DFT results

| crystal | case | method | remark | Eb(H) referenced to H interstitial 5.8 Å inside a-InGaZn₄O₇, bound > 0, EF = EV of a-InGaZn₄O₇ [eV] | binding energy of H relative to interstitial H at 5.8 Å into the amorphous InGaZn₄O₇, positive for bound, EF at the a-InGaZn₄O₇ midgap [eV] | binding energy (positive if bound) relative to interstitial H 5.8 Å into the amorphous InGaZn₄O₇, Fermi level at the CBM of amorphous InGaZn₄O₇ [eV] |
|---|---|---|---|---|---|---|
| C replacing O, plus added H, near the interface of an amorphous HfO₂ layer on amorphous InGaZn₄O₇ | 6.2 Å into the amorphous InGaZn4O7 from interface 1 | HSE06 hybrid DFT | one site in one model; includes a wider rearrangement of the stack; an unsure charge correction; not checked against measurements | 0.27 | 0.27 | 0.27 |